Simulation summary

Calculations on ScI3 (R-3) with r²SCAN+rVV10 yield a F_vib including zero-point energy at 50 K of 18 meV/atom, a F_vib including zero-point energy at 100 K of 10 meV/atom, a F_vib including zero-point energy at 200 K of -21 meV/atom, a F_vib including zero-point energy at 298 K of -64 meV/atom, a F_vib including zero-point energy at 600 K of -239 meV/atom and a F_vib including zero-point energy at 1000 K of -530 meV/atom.
Calculations on Pd3V2S8 (P-3m1) (at 600 K) with r²SCAN+rVV10 yield a lattice heat conductivity of 1.3 W/m-K, a k_L (no isotope scattering) of 1.3 W/m-K, a lattice thermal conductivity at a grain size of 100 nm of 0.98 W/m-K, a lattice contribution to the thermal diffusivity of 0.70 mm²/s, an isochoric heat capacity per unit volume of 1.80 MJ/(m³ K) and a heat-capacity-weighted anharmonic linewidth (% of frequency) of 2.3.
Calculations on the Sn 3d5/2 core level of Ruddlesden-Popper Sr2SnO4 (I4/mmm) with HSE yield a binding energy below the valence band edge of 480.74 eV.
With r²SCAN+U, we obtain for PbMn2SnO8 (Cmmm, no. 65) (absolute temperature 300 K) a lattice thermal conductivity κ_L of an individual 100 nm crystallite along the a axis of 12 W/m-K, a b-axis lattice thermal conductivity of a single 100 nm grain of 7.2 W/m-K and a single-grain lattice thermal conductivity κ_l (c axis, 100 nm grain) of 17 W/m-K.
Calculations on CB electrons in Tl4GeS4 (Cc, no. 9) with r²SCAN + spin-orbit coupling yield a thermoelectric power (TEP) at 900 K with doping of 1e+18 per cubic centimetre of -712 uV/K, a thermoelectric power (TEP) at 900 K with doping of 1e+19 per cubic centimetre of -514 uV/K, a thermoelectric power (TEP) at 900 K with doping of 1e+20 per cubic centimetre of -318 uV/K and a thermoelectric power (TEP) at 900 K with doping of 1e+21 per cubic centimetre of -130 uV/K.
Calculations on BiScO4 (Cmmm, no. 65) (absolute temperature 600 K) with r²SCAN yield a cubic anharmonic force as a percentage of the harmonic force at classical thermal displacements of 21, a Γ_4ph as a percentage of Γ_total for heat-carrying phonons of 8 and a wave-like tunneling share of κ_L in percent of 4.
Calculations on La2AlVO6 (P21/c, no. 14) with r²SCAN+U yield an RMS atomic displacement (La, a axis, 298 K) of 0.067 Å, an rms vibrational amplitude of La in the b direction at 298 K of 0.072 Å, a root-mean-square displacement of lanthanum along the c axis at 298 K of 0.069 Å, an RMS atomic displacement (Al, a axis, 298 K) of 0.057 Å, an rms vibrational amplitude of Al in the b direction at 298 K of 0.057 Å and a root-mean-square displacement of aluminum along the c axis at 298 K of 0.058 Å.
Calculations on Nd2HgO4 (C2/m, no. 12) with r²SCAN yield an RMS atomic displacement (Nd, a axis, 298 K) of 0.070 Å, an rms vibrational amplitude of Nd in the b direction at 298 K of 0.067 Å, a root-mean-square displacement of neodymium along the c axis at 298 K of 0.070 Å, an RMS atomic displacement (Hg, a axis, 298 K) of 0.077 Å, an rms vibrational amplitude of Hg in the b direction at 298 K of 0.108 Å and a root-mean-square displacement of mercury along the c axis at 298 K of 0.077 Å.
Calculations on C3H5N5O3Zn (Cc, no. 9) with r²SCAN+rVV10 and r²SCAN (remark: signs depend on the cell's orientation) yield a piezoelectric stress coefficient e11 of -0.07 C m⁻², a piezoelectric stress coefficient e12 of -0.07 C m⁻², a piezoelectric stress coefficient e13 of 0.06 C m⁻², a piezoelectric stress coefficient e15 of 0.04 C m⁻², a piezoelectric stress coefficient e24 of -0.06 C m⁻² and a piezoelectric stress coefficient e26 of -0.12 C m⁻².
With r²SCAN, we obtain for Ca3Mg2Cu2P4 (P-3m1, no. 164) a constant-volume specific heat capacity at 298 K of 0.593 J/g·K.
With r²SCAN, we obtain for BaTb2PdO5 (P4/mbm, no. 127) a linear strain along a (%) per 1% increase in volume of 0.36 and a relative change in cell parameter c (%) for a relative volume change of 1% of 0.28.
With r²SCAN, we obtain for RaAl4S7 (Pmn21, no. 31) (absolute temperature 300 K) a lattice thermal conductivity κ_L of an individual 100 nm crystallite along the a axis of 0.81 W/m-K, a b-axis lattice thermal conductivity of a single 100 nm grain of 1.1 W/m-K and a single-grain lattice thermal conductivity κ_l (c axis, 100 nm grain) of 1.6 W/m-K.
With r²SCAN + spin-orbit coupling, we obtain for holes in Sr2InGaO5 (Cmc21) a highest power factor normalised by the relaxation time at 300 K of 18 ×10¹⁰ W/(m K² s), a highest power factor normalised by the relaxation time at 600 K of 28 ×10¹⁰ W/(m K² s) and a highest power factor normalised by the relaxation time at 900 K of 31 ×10¹⁰ W/(m K² s).
With r²SCAN+rVV10, we obtain for AcBrClF (R3m, no. 160) (remark: without LO-TO splitting) an ω_max(Γ) of 306 cm^-1.
With r²SCAN and r²SCAN+rVV10, we obtain for ZnCl2 (Pna21) (remark: signs depend on the cell's orientation) an ionic contribution to the Pockels coefficient r33 of -1.71 pm/V, an ionic contribution to the Pockels coefficient r23 of 1.31 pm/V, an ionic contribution to the Pockels coefficient r51 of 1.16 pm/V, an ionic contribution to the Pockels coefficient r13 of 0.91 pm/V and an ionic contribution to the Pockels coefficient r42 of 0.50 pm/V.
With r²SCAN + spin-orbit coupling, we obtain for p-type transport in Sr2HfZrO6 (Fm-3m, no. 225) a highest power factor normalised by the relaxation time at 300 K of 33 ×10¹⁰ W/(m K² s), a highest power factor normalised by the relaxation time at 600 K of 68 ×10¹⁰ W/(m K² s) and a highest power factor normalised by the relaxation time at 900 K of 92 ×10¹⁰ W/(m K² s).